## TiSi₃C₄ (P3m1)
TM results
mean electron effective mass: 1.11 electron masses

## Li₂MgSnSe₃S (P1)
DFT-PBEsol results
mean electron effective mass: 0.30 electron masses

## BaBe₂PAs (I4mm)
DFT-HSE06 results
mean electron effective mass: 0.50 electron masses

## BeZn₃S₄ (I4̄2m)
r2SCAN+D3(BJ) results
mean electron effective mass: 0.24 electron masses

## FrCs3I4 (Cmmm)
DFT-HSE06 results
mean electron effective mass: 0.35 electron masses

## LiHfRhPb (F4̄3m)
SCAN results
mean electron effective mass: 2.12 electron masses

## BeMgCd₂Te₄ (P4̄2m)
DFT-PBEsol results
mean electron effective mass: 0.13 electron masses

## Li₂InGaTe₄ (I4̄2m)
OFR2 results
remark: doubtful
mean electron effective mass: 0.15 electron masses

## BaCaGe₄Se₁₀ (P1)
TM results
mean electron effective mass: 0.40 electron masses

## K₂HfBr₆ (C2/m)
DFT-r2SCAN results
remark: doubtful
mean electron effective mass: 1.73 electron masses

## CuMg₂As₂O₈ (P1̄)
DFT-PBEsol results
remark: doubtful: two programs disagree under PBEsol
mean electron effective mass: 6.53 electron masses

## Ga₅P₂As₂Sb (I4̄m2)
DFT-PBEsol results
mean electron effective mass: 0.05 electron masses

## CdB₂PbO₆ (R3̄)
DFT-r2SCAN results
mean electron effective mass: 0.51 electron masses

## Ca₂Zn₃O₅ (R3m)
DFT (LDA) results
mean electron effective mass: 0.24 electron masses

## CsLiCdSe₂ (I4̄m2)
WC results
mean electron effective mass: 0.18 electron masses

## tetragonal BaO₂ (I4/mmm)
DFT-PBEsol results
mean electron effective mass: 0.56 electron masses

## Pb₂HgZnS₄ (P3m1)
GLLB-SC results
mean electron effective mass: 0.27 electron masses

## GaAl₃As₂Sb₂ (Cm)
DFT-r2SCAN results
mean electron effective mass: 0.13 electron masses

## In₃Al₂NP₄ (Imm2)
rMS-RPBEl results
mean electron effective mass: 0.13 electron masses

## Cs₅F₄I (C2/m)
AM05 results
mean electron effective mass: 0.42 electron masses

## Ba₁₀SbP₇ (C2)
DFT-r2SCAN results
mean electron effective mass: 1.18 electron masses

## CsRb₃Br₈ (Cm)
r2SCAN+SOC results
remark: doubtful
mean electron effective mass: 0.99 electron masses

## K₃TeO₃F₃ (R3)
MS0 results
mean electron effective mass: 0.82 electron masses

## YPdAs (F-43m)
DFT-PBEsol results
mean electron effective mass: 0.07 electron masses